At the detailed balance with unit sticking on optB88-vdW//rev-vdW-DF2 level, AlH(CH3)2 adsorbed on the (10-11) facet of Ni2Al3 with Al as the terminating layer (remark: the same calculation in rev-vdW-DF2 missed its lab check on binding energies) shows a log10 of the desorption rate constant in s⁻¹ at 200 °C of -2.4, a log10 of the desorption rate constant in s⁻¹ at 300 °C of 1.0 and a log10 of the desorption rate constant in s⁻¹ at 400 °C of 3.3.
At the detailed balance with unit sticking on r²SCAN+rVV10//rev-vdW-DF2 level, HCHO on the Si/Ti-terminated (0001) surface of Ti5Si3 (remark: the same calculation in rev-vdW-DF2 missed its lab check on binding energies; run without spin, with rev-vdW-DF2's change with spin added; the program warned about an electronic state) shows a log10 of the desorption rate constant in s⁻¹ at 200 °C of -18.0, a log10 of the desorption rate constant in s⁻¹ at 300 °C of -11.9 and a log10 of the desorption rate constant in s⁻¹ at 400 °C of -7.6.
According to detailed balance with unit sticking on optB88-vdW//rev-vdW-DF2, Cu(hfac)(cod) adsorbed on Al/Cu-terminated η2-CuAl(001) (axes b < c < a) (cod: 1,5-cyclooctadiene, hfac: hexafluoroacetylacetonate) (remark: the same calculation in rev-vdW-DF2 missed its lab check on binding energies; an adsorbed state has a lower form, perhaps behind a barrier; some starts fell apart, so it may be short-lived) has a log10 of the desorption rate constant in s⁻¹ at 200 °C of -18.6, a log10 of the desorption rate constant in s⁻¹ at 300 °C of -11.9 and a log10 of the desorption rate constant in s⁻¹ at 400 °C of -7.3.
At the detailed balance with unit sticking on optB88-vdW//rev-vdW-DF2 level, PF3 on the Mo/Si-terminated (110) surface of tetragonal MoSi2 (remark: the same calculation in rev-vdW-DF2 missed its lab check on binding energies) shows a log10 of the desorption rate constant in s⁻¹ at 200 °C of -1.1, a log10 of the desorption rate constant in s⁻¹ at 300 °C of 1.9 and a log10 of the desorption rate constant in s⁻¹ at 400 °C of 4.0.
According to detailed balance with unit sticking on optB88-vdW//rev-vdW-DF2, a cyclopentadiene molecule adsorbed on the (100) face of iridium (remark: the same calculation in rev-vdW-DF2 missed its lab check on binding energies) has a log10 of the desorption rate constant in s⁻¹ at 200 °C of -11.9, a log10 of the desorption rate constant in s⁻¹ at 300 °C of -6.6 and a log10 of the desorption rate constant in s⁻¹ at 400 °C of -2.9.
At the detailed balance with unit sticking on r²SCAN+rVV10//rev-vdW-DF2 level, (CH3)2NNH2/Pt(111) (remark: the same calculation in rev-vdW-DF2 missed its lab check on binding energies) shows a log10 of the desorption rate constant in s⁻¹ at 200 °C of -3.1, a log10 of the desorption rate constant in s⁻¹ at 300 °C of 0.4 and a log10 of the desorption rate constant in s⁻¹ at 400 °C of 2.8.
According to detailed balance with unit sticking on r²SCAN+rVV10//rev-vdW-DF2, cyclo[CH2CH2CH2CH2CH2CH2](ads) on Rh(100) (remark: the same calculation in rev-vdW-DF2 missed its lab check on binding energies) has a log10 of the desorption rate constant in s⁻¹ at 200 °C of 5.3, a log10 of the desorption rate constant in s⁻¹ at 300 °C of 7.0 and a log10 of the desorption rate constant in s⁻¹ at 400 °C of 8.2.
According to detailed balance with unit sticking on rev-vdW-DF2, Ni(EtCp)2 adsorbed on Al-terminated NiAl(100) (remark: this method missed its lab check on binding energies) has a log10 of the desorption rate constant in s⁻¹ at 200 °C of -4.6, a log10 of the desorption rate constant in s⁻¹ at 300 °C of -0.3 and a log10 of the desorption rate constant in s⁻¹ at 400 °C of 2.7.